Task: estimate the DFT-r2SCAN result for the (11-20) surface plane of Co<sub>6</sub>Pd (#166) (6.3 Å thick layer).
Answer: work function 4.53 eV

Q: What does DFT-r2SCAN give for a (100) film of HfGe2BiO8 (about 10 Å thick, with S for the outermost O)?
A: The work function is 6.43 eV.

Task: estimate the DFT (LDA) result for the (111) surface of L12 ZrAl3 (Pm-3m) (9.4 Å film).
Answer: work function 4.59 eV
As measured, ZrAl3 (phase not stated) has a work function of 3.31 eV (1400 K, approximate).

Q: What does DFT-PBEsol give for the (11-20) surface of CrTiHfN3 (P3m1) (7.7 Å film) (remark: not the ground state)?
A: The work function is 3.49 eV.

Q: What does DFT-r2SCAN give for the (110) surface plane of MgPt<sub>8</sub> (#139) (17.6 Å thick layer)?
A: The work function is 5.51 eV.

Q: What does DFT-r2SCAN give for the (10-10) surface plane of IrCo<sub>4</sub>Pt (#164) (11.3 Å thick layer)?
A: The work function is 4.82 eV.

Q: What does DFT (LDA) give for the (100) surface plane of Ag<sub>4</sub>Al<sub>7</sub> (#12) (9.1 Å thick layer)?
A: The work function is 4.23 eV.

Q: What does DFT-HSE06 give for a slab model of the (010) surface of FeCo<sub>5</sub> (approximately 10 Å thick)?
A: The work function is 4.07 eV.

Q: What does DFT-PBEsol give for the (110) surface plane of Hf<sub>4</sub>C<sub>3</sub>N (#123) (9.2 Å thick layer)?
A: The work function is 3.52 eV.

Task: estimate the DFT-PBEsol result for the (110) surface plane of CrIr (#123) (9.3 Å thick layer) (remark: doubtful).
Answer: work function 4.98 eV

Q: What does DFT-PBEsol give for the (001) surface of LaCoGe2 (Cmcm) (6.3 Å film)?
A: The work function is 3.91 eV.

Task: estimate the DFT-PBEsol result for the (11-20) surface plane of Ti<sub>4</sub>AuAsN<sub>2</sub> (#187) (4.6 Å thick layer).
Answer: work function 3.82 eV

Q: What does r²SCAN+rVV10 give for the (11-20) surface plane of Hf<sub>2</sub>PSe (#160) (5.4 Å thick layer)?
A: The work function is 3.75 eV.

Q: What does rev-vdW-DF2 give for the (10-10) surface plane of Y<sub>4</sub>Ag<sub>2</sub>ZnAl (#166) (5.8 Å thick layer)?
A: The work function is 3.53 eV.

Task: estimate the DFT-r2SCAN result for the (100) surface plane of Zr<sub>3</sub>Cr<sub>2</sub>N<sub>5</sub> (#12) (8.8 Å thick layer).
Answer: work function 4.25 eV

Q: What does DFT-r2SCAN give for the (100) surface plane of Fe<sub>3</sub>RhPd<sub>2</sub> (#65) (7.5 Å thick layer)?
A: The work function is 4.53 eV.

Task: estimate the DFT-r2SCAN result for the (100) surface of Rh4CoNi4 (I4/mmm) (7.6 Å film) (remark: doubtful).
Answer: work function 4.49 eV

Q: What does DFT-r2SCAN give for the (110) surface plane of Ba<sub>3</sub>Mg<sub>4</sub>La (#123) (11.7 Å thick layer)?
A: The work function is 2.52 eV.

Task: estimate the DFT-PBEsol result for a slab model of the (100) surface of CaPd<sub>2</sub>Sn (~8 Å thick, indexed on the ordered crystal's axes, outermost Sn replaced by Ge).
Answer: work function 3.13 eV

Q: What does DFT (LDA) give for the (100) surface of Hf2CrSi2 (P4/mbm) (16.0 Å film)?
A: The work function is 3.78 eV.

Q: What does DFT-HSE06 give for the (100) surface plane of Y<sub>5</sub>TeSe<sub>5</sub> (#12) (12.2 Å thick layer) (remark: doubtful)?
A: The work function is 3.13 eV.

Q: What does PBEsol+SOC give for the (100) surface plane of CeCoGe<sub>3</sub> (#107) (6.4 Å thick layer)?
A: The work function is 4.06 eV.

Q: What does r²SCAN+rVV10 give for the (10-11) surface plane of Co<sub>3</sub>Sn<sub>4</sub> (#166) (10.3 Å thick layer)?
A: The work function is 4.46 eV.

Task: estimate the DFT (LDA) result for the (110) surface plane of MgAuIn (#216) (4.5 Å thick layer).
Answer: work function 3.88 eV